DFT results

At the HSE06 + spin-orbit coupling level, the InxGa1−xP (x = 0.25)/InxGa1−xAs (x = 0.1875) heterojunction (substrate: GaAs(001)) shows a band offset CBM(In0.1875Ga0.8125As) − CBM(In0.25Ga0.75P) of -0.434 eV, a band offset VBM(In0.25Ga0.75P) − VBM(In0.1875Ga0.8125As) of -0.450 eV, a calculated band gap of In0.25Ga0.75P of 1.919 eV and a calculated band gap of In0.1875Ga0.8125As of 1.035 eV. According to HSE06 + spin-orbit coupling, the InxGa1−xAs (x = 0.875)/aluminum antimonide heterojunction (substrate: InAs(001)) has a band offset CBM(AlSb) − CBM(In0.875Ga0.125As) of 1.353 eV, a band offset VBM(In0.875Ga0.125As) − VBM(AlSb) of -0.190 eV, a calculated band gap of In0.875Ga0.125As of 0.256 eV and a calculated band gap of AlSb of 1.419 eV. According to HSE06 + spin-orbit coupling, In0.5Ga0.5As0.25P0.75/GaAs0.625P0.375 on GaAs(110) has a band offset CBM(GaAs0.625P0.375) − CBM(In0.5Ga0.5As0.25P0.75) of 0.044 eV, a band offset VBM(In0.5Ga0.5As0.25P0.75) − VBM(GaAs0.625P0.375) of -0.144 eV, a calculated band gap of In0.5Ga0.5As0.25P0.75 of 1.648 eV and a calculated band gap of GaAs0.625P0.375 of 1.548 eV. At the a dielectric-dependent hybrid + spin-orbit coupling level, β-Al0.75Ga1.25O3/β-Al1.25In0.25Ga0.5O3 on β-Ga2O3(010) shows a band offset CBM(β-Al1.25In0.25Ga0.5O3) − CBM(β-Al0.75Ga1.25O3) of -0.011 eV, a calculated band gap of β-Al0.75Ga1.25O3 of 5.781 eV and a calculated band gap of β-Al1.25In0.25Ga0.5O3 of 5.919 eV. At the a dielectric-dependent hybrid + spin-orbit coupling level, SrTiO3/CaSnO3 on SrTiO3(001) (remark: this method failed a lab check: barrier for electrons) shows a band offset CBM(CaSnO3) − CBM(SrTiO3) of 0.633 eV. According to HSE06 + spin-orbit coupling, the Cd0.3125Mg0.6875S0.25Se0.75/Hg0.0625Mg0.9375S0.6875Se0.3125 heterojunction (substrate: ZnSe0.6875Te0.3125(001)) has a band offset CBM(Hg0.0625Mg0.9375S0.6875Se0.3125) − CBM(Cd0.3125Mg0.6875S0.25Se0.75) of 0.213 eV, a band offset VBM(Cd0.3125Mg0.6875S0.25Se0.75) − VBM(Hg0.0625Mg0.9375S0.6875Se0.3125) of 0.458 eV, a calculated band gap of Cd0.3125Mg0.6875S0.25Se0.75 of 2.794 eV and a calculated band gap of Hg0.0625Mg0.9375S0.6875Se0.3125 of 3.465 eV. At the HSE06 + spin-orbit coupling level, GaN/Al0.125Ga0.875N on ZnO(0001) shows a band offset CBM(Al0.125Ga0.875N) − CBM(GaN) of 0.147 eV, a calculated band gap of GaN of 3.036 eV and a calculated band gap of Al0.125Ga0.875N of 3.247 eV. At the HSE06 + spin-orbit coupling level, the AlAs1−xSbx (x = 0.3125)/GaAs1−xSbx (x = 0.0625) heterojunction (substrate: In0.25Ga0.75As(001)) shows a band offset CBM(GaAs0.9375Sb0.0625) − CBM(AlAs0.6875Sb0.3125) of -0.369 eV, a band offset VBM(AlAs0.6875Sb0.3125) − VBM(GaAs0.9375Sb0.0625) of -0.213 eV, a calculated band gap of AlAs0.6875Sb0.3125 of 1.504 eV and a calculated band gap of GaAs0.9375Sb0.0625 of 0.922 eV.